Computed values

We ran HSE06 ΔSCF on r²SCAN+rVV10 geometries on a surface Zn atom (bonded to 3 O, and to C of the adsorbate; 0.2 Å above the adsorbate-free surface's top heavy atom) beside the adsorbed product of the step AlMe3 → AlMe2* + Me* on bare w-ZnO(10-10) (coverage 0.75 per nm²) (remark: its lab check passed, but had no case like this; the product may have lower forms) and found that its core-level Zn 2p3/2 binding-energy shift (relative to the substrate's own line) is -0.20 eV.